Computed values

pyrite-type MgTe2 [Pa-3] / HSE06@PBE / theoretical band gap Eg 1.7 eV
Al2InSb3 [Imm2], in the unit cell of InGa2Sb3 / SCAN / theoretical band gap Eg 1.1 eV